Simulation summary

At the DFT (PBE) level, a sheet of HfSTe (two layers, parallel, S over Hf) (remark: doubtful) shows an ionization potential (IP) of 4.72 eV.
According to DFT-LDA, Li$_2$Mg$_2$BiAs (P2$_1$/m) (2:2 superlattice) (remark: doubtful: it includes the strain energy of another functional's geometry) has a formation enthalpy of -0.55 eV/atom.